Formula; Case; Theory; Remark; Result
the gas-phase reaction Nb(OtBu)5 + NH3 → Nb(NH2)(OtBu)4 + tBuOH; -; PBE0-D3(BJ); not checked against measurements; "heat of reaction at 298 K (ΔH, negative if exothermic) 40.3 kJ mol⁻¹; ΔS_rxn at 298 K and 1 bar 36 J/(mol K)"
gaseous PH2(iPr); name: isopropylphosphine; ωB97M-V without VV10//ωB97X-D3(BJ); -; dipole moment 1.22 D
layered hexagonal AlN co-doped with 25 cat% Mg and 12.5 cat% Ta, held flat; clamped to the wurtzite phase's (0001) plane at -2% biaxial strain, one quasi-random Al30Mg12Ta6N48 cell; HSE06 on r2SCAN+rVV10 geometries; not checked against measurements; "highest occupied level with respect to that of the wurtzite film, using the anions for alignment 0.33 eV; CBM relative to the wurtzite film's CBM (anion-aligned) -0.70 eV"
the reaction Mo((CH3)3CN)2(N(CH3)2)2(NH)* → Mo((CH3)3CN)2(HN(CH3)2)(N(CH3)2)N* on Mo/N-terminated β-Mo2N(001); -; RPBE//rev-vdW-DF2; this method puts whole depositions too far uphill; ΔE_rxn (species adsorbed separately) 0.28 eV